RhNiCuAl3 [P4mm] by r2SCAN+rVV10 => atomic volume 13 Å3/atom
Cu2ZrP2 [P-3m1], +3% uniaxial strain along [0001] by PET-OMat-S (machine-learned potential) => strain energy 6.092 meV per atom, uniaxial stress (+ tensile, − compressive) 4.177 GPa
trigonal dimolybdenum nitride [P-31m, trigonal] by TM (remark: doubtful) => DOS within ~0.2 eV of EF 0.627 states/eV per atom
cubic Sn6SiO8 [F-43m, cubic], +3.38% shear strain between [110] and [001] by r2SCAN => strain energy -5.117 meV per atom, τ 0.691 GPa
tetragonal ScCuMnGe2 [I-4m2, tetragonal] by r2SCAN (remark: without LO-TO splitting) => top zone-centre optical mode 281 cm⁻¹
cubic MgScPtRh [F-43m, cubic] by r2SCAN => calculated bandgap energy 0.0 eV
monoclinic Cu2HgSnSTe3 [Cm, monoclinic], at 3 GPa by r2SCAN (remark: without LO-TO splitting) => top zone-centre optical mode 312 cm⁻¹
tetragonal NiZnAl [P42/mmc, tetragonal] by SevenNet-0 (machine-learned potential) => lowest optical phonon frequency at Γ (imaginary shown as negative) 56.69 cm⁻¹
trigonal Pb5ZnSe2Te4 [P3m1, trigonal] by r2SCAN => mass per unit volume 6.094 g/cc, average distance from each atom to its closest neighbor 2.890 angstrom, lattice constant a 4.352 angstrom, lattice parameter c 29.39 angstrom, average nearest-neighbor distance at the 4-coordinate Pb site 3.124 angstrom
monoclinic MgGa2Se2Te2 [C2, monoclinic] by PBEsol => conduction-band effective mass 0.17 mₑ
CdHg4S2Se3 [R3m] by PBEsol => compression modulus 55 GPa
CaSiN2 [I-42d] by HSE06 => lowest optical phonon frequency at Γ (imaginary shown as negative) 149.4 cm⁻¹